Task: estimate the r2SCAN+U result for Fe2 O4 Pb1 (R-3).
Answer: calculated density 5.11 g/cm3 and energy above the convex hull of competing phases 107 meV atom⁻¹